| formula | space group | system | method | remark | result |
|---|---|---|---|---|---|
| ordered Hf<sub>0.5</sub>Zr<sub>1.5</sub>Ni<sub>2</sub>Au | Amm2, orthorhombic | - | GGA-PBEsol | - | atomic volume 15.8 Å³/atom |
| Mo<sub>13</sub>Ti<sub>13</sub>Si<sub>2</sub>C<sub>24</sub> | P1, triclinic | middle dopant pair | HISS | doubtful: it includes the strain energy of another functional's geometry | energy change ΔE on forming the pair from isolated defects -0.555 eV |
| Tl2VCl3F3 | Fmm2 | - | r²SCAN | - | net magnetic moment μ 0.11 μB per atom |
| Bi<sub>2</sub>In<sub>2</sub>Au<sub>3</sub> | C2/m, monoclinic | (110) surface plane, t<sub>film</sub> = 12.2 Å | GGA-PBEsol | doubtful: the cells may differ in a second way, such as a distortion that only some of them made, so their differences needn't come from the stated change | specific surface energy 0.50 J m⁻² |